Compound, System, Functional, Remark, Lower limit of log10 of the uptake rate on W(110) over that on SiO2 (250 °C), Lower limit of log10 of the uptake rate on W(110) over that on SiO2 (400 °C), Lower limit of log10 of the uptake rate on W(110) over that on SiO2 (550 °C), Upper limit of log10 of the uptake rate on W(110) over that on SiO2 (250 °C), Upper limit of log10 of the uptake rate on W(110) over that on SiO2 (400 °C), Upper limit of log10 of the uptake rate on W(110) over that on SiO2 (550 °C)
bare W(110) versus amorphous SiO2 with 4.1 OH per nm², "initial uptake of MoOCl4 after the inhibitor 3-hexyne (100 Pa; a full layer wherever it stays), precursor at 10 Pa", transition-state theory on rev-vdW-DF2//r2SCAN+rVV10 (no better than guessing on published processes), "this method missed its lab check on sticking probabilities; first steps on ideal surfaces, not a film's selectivity; one patch of a glass that a learned potential made; the limits are for a further step that takes 1 s or no time; the slab has a lower form; this approach missed its lab check on selectivity; uptake on W(110) is rough", -5.3, -7.1, -8.2, -3.1, -2.5, -2.0